Computed values

Calculations on a freestanding polar orthorhombic (Pmn2_1) HfO₂ (110) slab with 5 cation layers (clean surfaces, biaxial strain ε = -1.5%, indices of the 3.4 × 5.1 × 3.8 Å bulk cell) with r2SCAN+rVV10 (remark: not checked against measurements) yield a mean bond length of O bound to 2 cations (at the surface) of 2.03 Å, a mean Bader charge of O bound to 2 cations (at the surface) of -1.29 e, a mean bond length of O bound to 3 cations (at the surface) of 2.13 Å, a mean Bader charge of O bound to 3 cations (at the surface) of -1.33 e, a mean bond length of O bound to 4 cations (at the surface) of 2.18 Å and a mean Bader charge of O bound to 4 cations (at the surface) of -1.33 e. Calculations on an isolated slab with 8 metal-atom layers built from bulk non-polar Pbcn ZrO₂ in the (010) orientation (indices in the a, b, c = 5.0, 5.6, 5.2 Å setting, adsorbate-free) with r2SCAN+rVV10 (remark: not checked against measurements; the Pbcn crystal isn't quite a minimum; the film left that phase as it relaxed, and what it became depends on the search) yield a mean bond length of O bound to 2 cations (at the surface) of 2.03 Å, a mean Bader charge of O bound to 2 cations (at the surface) of -1.27 e, a mean bond length of O bound to 3 cations (at the surface) of 2.11 Å, a mean Bader charge of O bound to 3 cations (at the surface) of -1.32 e, a mean bond length of O bound to 4 cations (at the surface) of 2.25 Å and a mean Bader charge of O bound to 4 cations (at the surface) of -1.35 e. Calculations on a free-standing (111) slab of polar orthorhombic (Pca21) Hf₀.₅Zr₀.₅O₂ with 5 cation layers (polar axis c, Hf and Zr in alternate planes, with 1 × (O²⁻ added on the positive face and O²⁻ taken off on the negative face) per 45 Å² cell) with r2SCAN+rVV10 (remark: not checked against measurements; it may have no barrier to the lower form; only metastable) yield a mean bond length of O bound to 2 cations (at the polarization's positive face) of 1.99 Å, a mean Bader charge of O bound to 2 cations (at the polarization's positive face) of -1.23 e, a mean bond length of O bound to 3 cations (at the polarization's positive face) of 2.14 Å and a mean Bader charge of O bound to 3 cations (at the polarization's positive face) of -1.33 e.